Simulation summary

According to PBEsol on HSE06 geometries, an O interstitial in bixbyite diindium trioxide (charge -1, spin 1/2, about C1 symmetry, nucleus: In with 7 O at 2.14 to 2.38 Å, 2.38 Å from the atom with the most spin) (remark: this charge is never the stable one) has an e²Qq/h of ¹¹⁵In of 150 MHz and a spin-up minus spin-down electron count in the atom's Voronoi cell of 0.003 electrons.
According to PBEsol on HSE06 geometries, a pair made of a Zn vacancy defect and a Hf substitutional on In in indium gallium zinc oxide in P2/m (Ga and Zn ordered in rows, charge 0, spin 1/2, on the In site with 6 O at a mean 2.19 Å, about C1 symmetry, nucleus: In with 6 O at 2.11 to 2.24 Å, 4.75 Å from the atom with the most spin) (remark: this charge is never the stable one; the sign means little, as η is near 1) has an e²Qq/h of ¹¹⁵In of 168 MHz.